Computed values

1. anatase HfO2 (I41/amd): r²SCAN density 8.32 g/cm^3, energy relative to the most stable decomposition products 33 meV atom⁻¹, cohesive energy of the solid 7.78 eV per atom; vs measured: HfO2 (phase not stated): density 10.2 g/cm³, cohesive energy 7.815 eV per atom (heats of formation)
2. Ti2AlN (P63/mmc), (10-11) surface: r²SCAN γ_surf 2.09 J m⁻²
3. TaWB₂ (Amm2), spin-orbit: if heavy: Eliashberg theory (on r2SCAN's linear response, with PBEsol's spin-orbit correction) ξ_clean (r²SCAN, incl. spin-orbit coupling correction, if any) 210 nm, relative spread of the superconducting gap over the Fermi surface (r2SCAN, with any SOC correction) 25 %, λ⟨ω²⟩ (r2SCAN, with any SOC correction) 855 meV²
4. CsBaCuO2 (Pnma): r2SCAN+U magnetic moment 0.00 Bohr magnetons per atom
5. Mn₃TaO₈ (Cmmm): HSE volume 10.1 Å^3/atom
6. Si₆As₈Se₃ (P31m): HSE smallest HSE06 direct gap between the first and second conduction bands near the band edge (up to 5 eV) 0.01 eV, limited conduction-band DOS effective mass from HSE06 1.88 m_0
7. VW (Cmmm): GGA-PBEsol density 13.71 g/cm^3, energy relative to the most stable decomposition products -1 meV atom⁻¹, electronic density of states at the Fermi level N(EF) 0.76 per eV per atom
8. Hg₂SnSe₄ (I4̄): DD-RSH-CAM with spin-orbit coupling calculated DD-RSH-CAM minimum direct gap minus fundamental gap 0.00 eV
9. YBiO4 (C2/c): r2SCAN+rVV10 K0 156 GPa
10. Sr₂OI₂ (Ibam): G0W0 from r2SCAN (with r2SCAN's spin-orbit coupling added) calculated min. direct gap (G0W0, incl. SOC) 5.07 eV, calculated G0W0+SOC direct–fundamental gap difference 0.00 eV
11. SrAl₂O(BO₃)₂ (P6̄): r²SCAN (remark: without LO-TO splitting) highest optical phonon frequency at Γ 1290 cm^-1
12. Zr3Te2I6 (P-3m1): r2SCAN+rVV10 density 5.63 g/cm^3, energy relative to the most stable decomposition products 32 meV atom⁻¹, cohesive energy of the solid 3.94 eV per atom, electronic density of states at the Fermi level N(EF) 0.47 per eV per atom
13. La₂Ni₂I (C2/m): r²SCAN E_f -0.78 eV per atom
14. InAlTe₂IBr (P3m1): r2SCAN+rVV10 K0 20 GPa
15. Rb₄Hg₃Zn₃Ge₂Se₁₂ (C2/c): r²SCAN K0 28 GPa
16. BeGaAlO4 (Pnma), (111) surface: r²SCAN γ_surf 1.84 J m⁻²
17. ordered Ga₀.₅Al₀.₅F₃ (R3̄): DD-r2SCANH with spin-orbit coupling offset of the lowest direct gap above the band gap computed with DD-r²SCANH 0.00 eV
18. BaCu₂GeO₄ (I4₁/acd): r2SCAN+U modulus of rigidity 18 GPa, Young's modulus 49 GPa
19. TeSeO4 (P42/n): r2SCAN+D4 magnetic moment 0.00 Bohr magnetons per atom
20. CaCuPt₂O₆ (Cmmm): r2SCAN+U E_f -1.33 eV per atom
21. Os4AlSi3 (P4/mmm): GGA-PBEsol K0 292 GPa
22. La3Ru2P2O4 (I4/mmm): r²SCAN volume 17.7 Å^3/atom
23. MgBeTi2V2O8 (C2221): r2SCANh calculated energy gap 2.01 eV
24. IrTe₃ (P2₁/c), (102̄) surface plane: r2SCAN+rVV10 valence band maximum below the vacuum level 4.84 eV